DFT results

At the PBE level, NaLaHfZrO6 (space group F-43m) (remark: doubtful) shows a harmonic mean of the directional hole effective masses of 1.512 m0.
According to r2SCAN+rVV10, tetragonal PbTi₂SnO₆ (space group P4/mmm, tetragonal) has a harmonic mean of the directional hole effective masses of 0.417 m0.
According to PBE, Zr2Si3C5 (space group R3m) has a harmonic mean of the directional hole effective masses of 1.054 m0.
At the revPBE+D3(BJ) level, orthorhombic SnGeSi₂O₈ (space group Pmmm, orthorhombic) (+0.5% uniaxial strain along [010]) shows a harmonic mean of the directional hole effective masses of 1.486 m0.
At the r2SCAN+D3(BJ) level, In2Ga2Se3Te (space group P3m1) (remark: doubtful: the gap is so narrow that the bands may be inverted) shows a harmonic mean of the directional hole effective masses of 0.314 m0.
At the PBEsol level, monoclinic HfTi₂SiO₈ (space group Pm, monoclinic) (+1.5% uniaxial strain along [010]) shows a harmonic mean of the directional hole effective masses of 1.762 m0, an E_strained − E_unstrained of 2.602 meV atom⁻¹ and a uniaxial stress (tension positive) of 5.391 GPa.
At the PW91 level, trigonal AlGaP₂ (space group P3m1, trigonal) shows a harmonic mean of the directional hole effective masses of 0.325 m0.
According to PBEsol, SrCaAsI (space group Pmm2) (+1% biaxial strain in the (001) plane, other dimensions held) has a harmonic mean of the directional hole effective masses of 0.849 m0, an E_strained − E_unstrained of 1.120 meV atom⁻¹ and an average in-plane normal stress (+ tensile, − compressive) of 0.451 GPa.
At the PBEsol level, an ultrathin sheet of tin(II) selenide (SnSe) (+2% biaxial strain in its plane) (remark: doubtful) shows a harmonic mean of the directional hole effective masses of 0.128 m0.
According to GLLB-SC, CuPt-ordered Ga2PAs (space group R3m) (+1.5% biaxial strain in the (0001) plane) has a harmonic mean of the directional hole effective masses of 0.141 m0.
At the PBE level, Ge5SiN8 (space group F-43m) (-1% biaxial strain in the (001) plane) (remark: doubtful) shows a harmonic mean of the directional hole effective masses of 0.701 m0.
At the PBE level, an ultrathin sheet of stannous sulfide (SnS) shows a harmonic mean of the directional hole effective masses of 0.163 m0.
According to GLLB-SC, tetragonal lead zirconate titanate 50/50 (Pb₂ZrTiO₆) (space group P4mm, tetragonal) (-3% biaxial strain in the (100) plane, other dimensions held) has a harmonic mean of the directional hole effective masses of 0.565 m0.
At the PBE level, orthorhombic W₃MoO₁₂ (space group Amm2, orthorhombic) (remark: doubtful) shows a harmonic mean of the directional hole effective masses of 1.657 m0.
At the PBEsol level, Hf3ZrO8 (space group P-4m2) (-0.8% biaxial strain in the (100) plane) (remark: doubtful) shows a harmonic mean of the directional hole effective masses of 1.135 m0.
According to vdW-DF-cx, triclinic CuMnO₂ (space group P1̄, triclinic) (-1.2% biaxial strain in the (100) plane) (remark: doubtful) has a harmonic mean of the directional hole effective masses of 2.111 m0.